Calculated properties

WC gives Sr3Ga4 (Immm, orthorhombic) (remark: without LO-TO splitting) a highest Γ-point phonon frequency of 199 1/cm.
PBEsol gives NaSrInF6 (P312, trigonal) (remark: doubtful: two programs disagree under PBEsol; without LO-TO splitting) a highest Γ-point phonon frequency of 485 1/cm.
r2SCAN predicts that TlAt (Fm-3m, cubic) (remark: without LO-TO splitting) has a highest Γ-point phonon frequency of 42 1/cm.
PBEsol predicts that WAl2 (Cmcm, orthorhombic) (at 3 GPa) (remark: without LO-TO splitting) has a highest Γ-point phonon frequency of 431 1/cm.
r2SCAN+D3(BJ) predicts that Hf3S2Se3Te (P3m1, trigonal) (-1.6% biaxial strain in the (0001) plane) (remark: without LO-TO splitting) has a highest Γ-point phonon frequency of 314 1/cm.
r2SCAN gives MgCu2SiSe4 (I-42m, tetragonal) (remark: without LO-TO splitting) a highest Γ-point phonon frequency of 408 1/cm.
PBEsol predicts that Sc3Ag2Zn3 (P-62m, hexagonal) (remark: without LO-TO splitting) has a highest Γ-point phonon frequency of 223 1/cm.
PBEsol predicts that ScSbO4 (Cmmm, orthorhombic) (remark: without LO-TO splitting) has a highest Γ-point phonon frequency of 746 1/cm.